Computed values

With transition-state theory on optB88-vdW//r²SCAN+rVV10 (no better than guessing on published processes), we obtain for the initial uptake of RuO4 after the inhibitor butanal (100 Pa; a layer with a one-molecule gap in each cell wherever it stays) on pristine Ru(0001) against a methylated amorphous SiO₂ model of SiOCH bearing 2.8 Si-CH₃ and 1.4 OH groups per nm² (precursor at 10 Pa) (remark: r2SCAN+rVV10 missed its lab check on sticking probabilities; first steps on ideal surfaces, not a film's selectivity; one patch of a glass that a learned potential made; the slab may have a lower form; this approach missed its lab check on selectivity; uptake on Ru(0001) may be too high; uptake on SiOCH may be too low) a log10 of the uptake selectivity for Ru(0001) over SiOCH (ratio of rates) at 150 °C of 12.0, a log10 of the uptake selectivity for Ru(0001) over SiOCH (ratio of rates) at 250 °C of 10.5 and a log10 of the uptake selectivity for Ru(0001) over SiOCH (ratio of rates) at 350 °C of 9.5.